Computed values

In the lab, Co (phase not stated) shows an ordered moment of 1.71 μB (for Co, spin moment, 3d plus 4s, neutron diffraction). With LDA, we obtain for dhcp cobalt (P63/mmc, #194) an electronic DOS in a window of about ±0.2 eV centered on the Fermi energy of 0.943 states/eV per atom, a mean carrier speed at the Fermi energy of 3.084 10⁵ m/s, a near-E_F spin polarization of -60.93 % and a maximum site-projected spin moment of 1.603 Bohr magnetons. With r2SCAN, we obtain for AlGaNi2 (Fm-3m, #225) an electronic DOS in a window of about ±0.2 eV centered on the Fermi energy of 0.406 states/eV per atom and a mean carrier speed at the Fermi energy of 7.433 10⁵ m/s.